Task: estimate the G0W0 from r2SCAN result for BaMgO2 (P3121).
Answer: theoretical Eg^G₀W₀ 5.50 eV

Task: estimate the DFT-r2SCAN result for cubic PtCu (Fd-3m).
Answer: E_f -0.17 eV/atom

Q: What does HSE06+D3 give for trigonal In₁₁Si₁₂AsSe₃₆ (P321)?
A: The magnetic moment per atom is 0.00 μB per atom.

Task: estimate the DFT-r2SCAN result for Nb3CuC2S2 (P3m1).
Answer: volume 13.5 Å³/atom

Task: estimate the DFT-r2SCAN result for the (101) surface of BaAcSiO3N (Pnma).
Answer: surface energy 0.85 J m⁻²

Task: estimate the DFT-r2SCAN result for Mg2PBr (Pna21).
Answer: E_f -0.99 eV/atom

Task: estimate the DFT-r2SCAN result for orthorhombic Y₂InN (Cmcm).
Answer: elongation of the crystal's equilibrium form 1.01, flatness of the crystal's equilibrium form 1.04, area fraction of the dominant facet family in the Wulff shape 39 %, mean surface energy of the equilibrium morphology 1.12 J m⁻², 5 nm particle formation energy -1.035 eV/atom and equilibrium morphology sphericity 0.92

Task: estimate the r2SCAN+rVV10 result for monoclinic CsHf₂Te₃Se (P2₁/m).
Answer: calculated density 6.44 g/cc, ΔE vs. competing phases -9 meV atom⁻¹, cohesion energy 4.70 eV/atom and DOS at EF 0.36 per eV per atom

Q: What does r2SCAN+U give for PdTi2O6 (P42/mnm)?
A: The E_f is -2.36 eV/atom.

Task: estimate the r2SCAN+rVV10 result for spinel cadmium thioaluminate (100) (Fd-3m).
Answer: surface energy 0.81 J m⁻²

Q: What does r2SCAN, with faces that a learned potential relaxed and DFT didn't give for hexagonal Sc₂Zr₆Ga₃C₄Cl (P-6m2)?
A: The formation energy of a 5 nm nanoparticle from MLIP-relaxed slabs (no DFT relaxation) is -0.757 eV/atom.

Q: What does HSEsol give for triclinic Ag₁₆In₁₆PSe₁₅S₁₅At (P1)?
A: The ΔE vs. competing phases is 16 meV atom⁻¹.

Task: estimate the DFT-HSE06 result for palmierite-type lead orthovanadate.
Answer: theoretical lowest direct bandgap 4.36 eV and theoretical E_gap with SO coupling 4.01 eV

Q: What does DFT-r2SCAN give for tetragonal BaIrAs₃ (I4mm)?
A: The magnetic moment per atom is 0.00 μB per atom.

Q: What does r2SCAN+rVV10 give for orthorhombic niobium dioxide bromide (Pnma)?
A: The magnetic moment per atom is 0.00 μB per atom.

When LaFeO3 (Pnma) is measured, the Young's modulus is 213 GPa (ceramic).
Q: What does r2SCAN+U give for lanthanum orthoferrite (LaFeO₃)?
A: The rigidity modulus is 85 GPa and the Young's modulus E is 219 GPa.

Task: estimate the DFT-HSE06 result for rhombohedral Mg₂₃OsMo₈O₄₈ (R3).
Answer: theoretical energy band gap 2.52 eV

Q: What does DFT-r2SCAN give for the (100) surface of ZrCl2 (P-1)?
A: The adsorption energy of intact H₂ (r²SCAN) is -0.19 eV.

Task: estimate the DFT-r2SCAN result for orthorhombic Sc₂B₃C (010) (Pmma).
Answer: surface energy 3.23 J m⁻²

Q: What does rev-vdW-DF2 give for triclinic PdGaF₇ (P-1)?
A: The calculated density is 4.61 g/cc and the ΔE vs. competing phases is 60 meV atom⁻¹.

Q: What does r2SCAN, against HSE06's band edges give for the Cuᵢ defect in monoclinic ZnAl₃GeN₅ (Cm)?
A: The position of the defect's donor level below E_CBM is 0.55 eV, the energy of the defect's acceptor level (E_VBM = 0) is 3.77 eV and the deepest defect transition level, from the nearer of the VBM and CBM is 0.55 eV.

Q: What does DFT-r2SCAN give for Zr4O6(OH)4·H2O (Cc)?
A: The bulk modulus B0 is 66 GPa.

Q: What does r2SCAN+U give for USbO5 (C2/c)?
A: The magnetic moment per atom is 0.00 μB per atom.

Task: estimate the r2SCAN+rVV10 result for trigonal RbPt₃In₅Ga (0001) (P3m1).
Answer: surface energy 0.48 J m⁻²